{"formula": "ordered Hf0.5Zr0.5O2", "sg": "#7", "case": "Si(Hf)-W(Hf) complex, polar orthorhombic, Hf–Zr ordered on alternate (001) planes, defect charge 0, spin 1, roughly C1-symmetric", "xc": "HSE06", "net spin on all the Hf atoms [electrons]": 0.02, "net spin on all the O atoms [electrons]": 0.41, "net spin on all the Si atoms [electrons]": 0.00, "net spin on all the W atoms [electrons]": 1.50, "net spin on all the Zr atoms [electrons]": 0.07}
{"formula": "monoclinic hafnium oxide", "case": "Ir(i), defect charge +2, electron spin 1/2, point symmetry close to C_i", "xc": "PBEsol on HSE06 geometries", "net spin on all the Hf atoms [electrons]": 0.01, "net spin on all the Ir atoms [electrons]": 0.69, "net spin on all the O atoms [electrons]": 0.30}